Calculated properties

According to optB88-vdW//rev-vdW-DF2, SiH3CH3 on the Si-terminated (10-12) surface of TaSi2 precovered with 6.5 I/nm² (1.53 nm² cell) (remark: a rough estimate, and no saddle; the path's top lies elsewhere) has an energy to press the molecule through the layer, relative to the gas of 1.42 eV.
According to ωB97M-V/SMD//B3LYP-D4 with 12 explicit outer waters, the aqueous equilibrium [Au(SO4)(H2O)3]⁺ + SO4²⁻ ⇌ [Au(SO4)2(H2O)2]⁻ + H2O (ligand, in any protonation state: sulfate) (remark: this method missed its lab check; the method's mean absolute error on like measurements is 2.5 log units) has a log10 of the binding constant at 25 °C of 0.2 and a standard Gibbs energy of reaction at 25 °C of -1.3 kJ/mol.
At the r2SCAN+rVV10 level, HBr adsorbate on Cl-modified α-cristobalite SiO2(101) (Cl: 4.9 nm⁻²) (coverage 0.61 per nm², intact) shows a deformation energy of the surface of 0.02 eV, a deformation energy of the adsorbate of 0.00 eV, an interaction energy of the deformed adsorbate and surface of -0.20 eV, a nonlocal dispersion term of the adsorption energy of -0.14 eV, a zero-point energy change on adsorption of 0.03 eV and a highest harmonic wavenumber of the adsorbate of 2617 cm-1.
At the rev-vdW-DF2 level, an ordered monolayer of the carboxylic acid C13H26O2 (R-COOH → RCOO* + ½ H2, R = dodecyl) on bare (0001) surface of θ-TaN ending in an Ta layer (5.38 molecules per nm², 2 per cell) (remark: a carboxylate has bent over, and binds through its carbon too) shows a number of gauche bonds in the tails of 0 per cell, a mean number of bonds to the surface of 3.5 per molecule, a mean bond length from the molecule's O to the surface's Ta of 2.03 Å and a mean bond length from the molecule's C to the surface's Ta of 2.45 Å.
At the HSE06 level, interstitial F in amorphous Ga-Zn oxide (Ga:Zn = 1:5) (mean over 4 sites with 3 Zn around the defect's anion) (remark: a learned potential made the glass; not checked against measurements; a lower hop is often missed; one hop doesn't show how mobile it is) shows a lowest single-hop barrier (charge -1, F moves to another place) of 0.67 eV.
According to PBEsol + Landauer transport, Ti at the Σ11 (332)[1-10] symmetric tilt grain boundary in fcc Cu (substituting for Cu, 0.83 solute atoms per nm²) (remark: the same calculation in r2SCAN missed its lab check on pure metals' clean boundaries; may not be converged) has a specific resistance added to the clean boundary's of 0.103 fΩ m², a specific resistance of 0.284 fΩ m², a mean electron reflection probability of 24.2 % and a Landauer conductance per area of 0.8505 ×10¹⁵ S/m².
According to r2SCAN on r2SCAN+rVV10 geometries, a C atom (in C2H6InO; bonded to 2 H, C and In) of the adsorbed product of the step O-InEt2* + H2O → O-InEt(OH)* + C2H6 (earlier: InEt3 binds at O-H and loses Et as C2H6) on hydroxylated wurtzite ZnO(0001) (5.6 bridging OH/nm²) (coverage 0.92 per nm²) (remark: the slab has an unscreened polarization field; the product may have lower forms) has a Bader charge of C (ground state) of -0.26 e, a Bader charge of C (with the core hole, counting its charge) of -1.14 e and an adsorbate's gain of Bader electrons with the core hole (which overstates the charge transfer) of 0.28.
According to r2SCAN molecular dynamics, the recoil ejection of W from the surface of W(100) without adsorbates (kick 25° from the outward normal at a random open azimuth to the W atom, which has 9 W-W bonds to the surface and is outermost, 0.80 nm² cell at 0 K, one trajectory after a recoil of 13.4 eV) has a kinetic energy of the W along the normal (at 153.09 fs) of 1.74 eV, a kinetic energy of the W along the normal (at 194.86 fs) of 1.04 eV, a kinetic energy of the W along the normal (at 251.62 fs) of 0.61 eV and a kinetic energy of the W along the normal (at 319.02 fs) of 0.42 eV.
According to rev-vdW-DF2//r2SCAN+rVV10, Mo(CO)6 adsorbed on chlorinated rutile TiO2(110) with 2.6 terminal and 2.6 bridging Cl per nm² (coverage 0.87 per nm², intact) (remark: not checked against measurements; depends on the slab's thickness) has an adsorption energy (negative if bound) of -0.68 eV.
According to r2SCAN + harmonic transition-state theory, interstitial B diffusion in AlSc in #221 (remark: not checked against measurements; the whole cell distorts at a saddle, so it may depend much on the cell's size) has a log10 of the diffusivity in m²/s (100 °C) of -16.1, a log10 of the diffusivity in m²/s (400 °C) of -11.8, a log10 of the diffusivity in m²/s (800 °C) of -9.8, an activation energy of diffusion (Arrhenius slope at 400 °C) of 0.72 eV and a log10 of the diffusion prefactor D0 in m²/s (400 °C) of -6.4.
According to rev-vdW-DF2, an ordered monolayer of the thiol C11H24OS (R-SH → RS* + ½ H2, R = 11-hydroxyundecyl) on clean Ta(110) single-crystal surface (3.72 molecules per nm², 2 per cell) (remark: this kind of calculation missed its lab check) has a monolayer thickness (from the uncoated surface's top atom to the molecules', not counting H) of 12.1 Å.
According to PBEsol + non-self-consistent spin-orbit coupling on rescaled r2SCAN geometries, a self-supporting film (orientation (100), thickness 2.93 nm) of HfN in #225 (13 atomic layers, 300 K, current along [011]) (remark: not checked against measurements) has a ballistic conductance per width (Fermi level shifted by -0.2 eV) of 35.8 G₀/nm, a ballistic conductance per width (Fermi level shifted by -0.1 eV) of 37.2 G₀/nm, a ballistic conductance per width (Fermi level shifted by +0.1 eV) of 38.6 G₀/nm and a ballistic conductance per width (Fermi level shifted by +0.2 eV) of 39.7 G₀/nm.
At the transition-state theory on r2SCAN+rVV10 level, the reaction C2H5* → H* + C2H4(g) (β-hydride elimination; the group's β H atom goes to a surface Sb atom that is three or more bonds from its site) at two bonded surface atoms (Ga-C2H5 and bare Sb) on GaSb (110) surface, otherwise clean (1.58 nm² cell) (remark: not checked against measurements; the products lie above the transition state) shows a log10 of the rate constant of crossing the barrier in s⁻¹ (400 °C) of 0.1, a log10 of the rate constant of crossing the barrier in s⁻¹ (550 °C) of 2.4 and a log10 of the rate constant of crossing the barrier in s⁻¹ (700 °C) of 4.0.
According to HSE06, a C vacancy near the interface of SiO2 on the polar faces of 4H-SiC (model 3) (3.2 Å into the 4H-SiC from interface 2, the C face, (000-1), of 4H-SiC against SiO2, at a site bonded to 4 Si) (remark: one site in one model; involves a charge that breaks a bond of the interface's own) has a net spin moment (charge state 0) of 0.00 μB and a shortest distance across the vacancy, Si-Si (charge state 0) of 2.41 Å.
According to RPBE, Ti diffusion along the coincidence interface of Cu(111) with β-Si3N4(0001) (matched at 9:1 surface cells, rotated by 0°, Si3N4 strained by -0.3% and -0.3%) (remark: the same calculation in r2SCAN missed its lab check; an idealized interface) has a segregation energy from its most stable site in bulk Cu (negative if bound) of -0.87 eV.
At the r2SCAN+rVV10 level, the ligand transfer F* + NbCl5 → Cl* + NbFCl4, which hands Cl to a top In atom (originally bonded to 6 F) on InF3 (01-12) surface (1.17 nm² cell) shows a zero-point correction to the adsorption energy before reaction of 0.02 eV and a zero-point correction to the reaction energy (from the separated reactants to the separated products) of 0.00 eV.